DFT results

DFT (LDA) gives the (10-10) surface of MgZnSe2 [P63mc] (7.2 Å film) an electron affinity of 4.7 eV.

PBE+rVV10L gives a (100) film of KMgBi (about 7 Å thick (on the ordered crystal's own axes), with Tl for the outermost K) an electron affinity of 4.2 eV.

DFT (LDA) gives a (11-20)-oriented surface of rhombohedral Al2CTe [R3m] (7.2 Å film) an electron affinity of 3.9 eV.

DFT (r2SCAN) gives an isolated sheet of chromium(III) chloride an electron affinity of 4.9 eV.

HSE06@PBE gives an isolated sheet of orthorhombic PbSn3O4 [Pmm2] (2 layers) (remark: doubtful) an electron affinity of 3.6 eV.

DFT (LDA) gives a sheet of 1T-HfS2 [P-3m1] (4 layers) an electron affinity of 5.5 eV.

WC gives a slab cut parallel to the (100) plane of LaZnSbO (about 8 Å thick (on the ordered crystal's own axes), with As for the outermost Sb) an electron affinity of 2.2 eV.

DFT-PBE gives a (100)-oriented surface of orthorhombic ScIn2N3 [Cmc2_1] (16.0 Å film) an electron affinity of 4.3 eV.